First-principles data

* rhombohedral LaAlO<sub>3</sub> in R-3c, Ca<sub>La</sub>–Hf<sub>Al</sub>: hybrid DFT (HSE06) complex binding energy (p-type limit, E<sub>F</sub> = E<sub>v</sub>, isolated defects minus complex) 0.02 eV, complex binding energy (E<sub>F</sub> = E<sub>v</sub> + E<sub>g</sub>/2, isolated defects minus complex) 0.24 eV, complex binding energy (n-type limit, E<sub>F</sub> = E<sub>c</sub>, isolated defects minus complex) 0.24 eV